{"compound": "TiWAl2Sn2", "space_group": "Cc, #9", "method": "revTPSS", "remark": "doubtful: it includes the strain energy of another functional's geometry", "energy relative to the composition-weighted average of TiWSn4 and TiWAl4 in their Fdd2 forms [meV/atom]": 23.34}